## tetragonal K3NpO2F5 (I41/amd)
r²SCAN+U results
energy above hull (E_hull): 0.0 meV atom⁻¹
D_calc: 4.20 g/cm3

## L21 LaCu2In
r²SCAN results
reflectance at a wavelength of 450 nm: 46 %
reflectance at a wavelength of 550 nm: 60 %
reflectance at a wavelength of 633 nm: 67 %
reflectance at a wavelength of 650 nm: 67 %

## orthorhombic cesium holmium zinc selenide (CsHoZnSe3) (Cmcm)
r²SCAN+rVV10 results
shear modulus μ: 20.0 GPa
Young modulus: 49.0 GPa
Poisson ratio: 0.23
D_calc: 5.67 g/cm3
K: 28.5 GPa
universal anisotropy factor A_U: 1.1
measured: density 5.604 g/cm³ (orthorhombic, 153 K, calculated from lattice parameters)

## Li4NH (I41/a)
r²SCAN shifted to the HSE06 gap results
refractive index n (λ → ∞): 2.07
electronic contribution to the dielectric constant: 4.28
refractive index at 589 nm: 2.21
long-wavelength refractive-index anisotropy: 0.113
birefringence at a wavelength of 589 nm: 0.151
Abbe number: 9.5